First-principles data

| formula | symmetry | system | theory | remark | result | measured |
|---|---|---|---|---|---|---|
| HfZr₂TiO₈ | No. 6 | (001) plane strained biaxially by -1.2% | DFT-PBEsol | - | direction-averaged hole mass mh (harmonic mean) 1.596 m_0; total energy per atom referenced to zero strain 2.827 meV/atom; average in-plane stress (tensile positive) -3.126 GPa | - |
| SnGe | P3m1 | +2% biaxial strain in the (0001) plane | DFT-PBEsol | - | total energy per atom referenced to zero strain 7.173 meV/atom; average in-plane stress (tensile positive) 2.044 GPa | - |
| CrN | No. 139 | - | DFT (LDA) | - | maximum spin magnetic moment on a single atom 1.556 Bohr magnetons | CrN (orthorhombic, Pnma): ordered moment 2.4 μB (for Cr) |
| HfZrO4 | P21/c | - | optB88-vdW | doubtful: it includes the strain energy of another functional's geometry | ΔE relative to Pmmn 12.56 meV/atom | - |